Calculations on Mn2BaAs2 (I4/mmm) (-2% (100) biaxial strain) with GGA-PBEsol yield a magnetization M of 0.00 Bohr magnetons per atom.

Calculations on UZn2Ge2 (I4/mmm) with r²SCAN-L yield a magnetization M of 0.47 Bohr magnetons per atom.

Calculations on RhCo7 (Fm-3m) (+3% biaxial strain in the (001) plane) with r²SCAN yield a magnetization M of 1.77 Bohr magnetons per atom.

Calculations on NpSn3 (Pm-3m) (+3% biaxial strain in the (001) plane) with LDA yield a magnetization M of 0.00 Bohr magnetons per atom.